Simulation summary

According to DFT (PBEsol), the (010) surface of Ni3Cu (C2/m) (7.4 Å film) has a work function φ of 4.6 eV.
At the DFT (r2SCAN) level, the (110) surface of BaSrMgIn (F-43m) (11.7 Å film) shows a work function φ of 2.3 eV.
According to DFT-LDA, a thin (010)-oriented layer of Al$_4$RhIr (slab thickness of about 7 Å, indexed in the ordered cell, Al atoms nearest the surface replaced with Pt) has a work function φ of 5.3 eV.
At the DFT (PBEsol) level, the Al$_4$Mn$_5$Ta (110) surface (#123) (t$_{film}$ = 8.4 Å) shows a work function φ of 4.7 eV.
At the hybrid DFT (HSE06) level, the RuNb$_7$ (100) surface (#139) (t$_{film}$ = 9.1 Å) shows a work function φ of 4.5 eV.
According to DFT-LDA, the AuCu3-type Sn$_3$Y (111) surface (#221) (t$_{film}$ = 5.4 Å) (remark: doubtful) has a work function φ of 4.2 eV.
At the hybrid DFT (HSE06) level, the (001) surface of Mg8Bi (I4/mmm) (8.9 Å film) shows a work function φ of 3.8 eV.
At the DFT-LDA level, the SnPtMg (10-10) surface (#189) (t$_{film}$ = 17.2 Å) shows a work function φ of 4.7 eV.
According to hybrid DFT (HSE06), the Co$_5$Ge$_3$ (10-11) surface (#193) (t$_{film}$ = 9.3 Å) (remark: doubtful) has a work function φ of 4.4 eV.
At the DFT (PBEsol) level, the AlY (001) surface (#63) (t$_{film}$ = 6.6 Å) shows a work function φ of 3.5 eV.
At the DFT (PBEsol) level, the Bi$_2$Ti$_3$HfP$_2$ (11-20) surface (#156) (t$_{film}$ = 3.7 Å) shows a work function φ of 4.6 eV.
According to mBEEF, the (100) surface of BaMnPF (P4/nmm) (7.9 Å film) has a work function φ of 3.0 eV.